First-principles data

Ir diffusion along the coincidence interface of Rh(111) with Al-terminated α-Al2O3(0001), matched at 3:1 surface cells, rotated by 30°, Al2O3 strained by -2.2% and -2.2% by r2SCAN meta-GGA (remark: this method missed its lab check; an idealized interface; the cell's two interfaces act on each other across the thin layer) -> migration barrier of the pair of substitutional Ir and a vacancy on Rh sites (along [-101]) 2.31 eV, migration barrier of the pair of substitutional Ir and a vacancy on Rh sites (along [1-21]) 2.31 eV